| crystal | case | functional | remark | thermochemical threshold energy at 0 K [eV] |
|---|---|---|---|---|
| the gas-phase dissociative electron attachment e⁻ + TaHCl3 → TaHCl2 + Cl⁻ | - | PBE0-D3(BJ)//ωB97X-D3(BJ) | not checked against measurements | 1.06 |
| gas-phase ion-pair formation e⁻ + 4-MeOC6H4NH2 → C6H6N⁺ (SMILES Nc1cc[c]cc1) + OCH3⁻ + e⁻ | parent molecule: 4-methoxyaniline | r²SCAN-D4//ωB97X-D3(BJ) | not checked against measurements | 10.05 |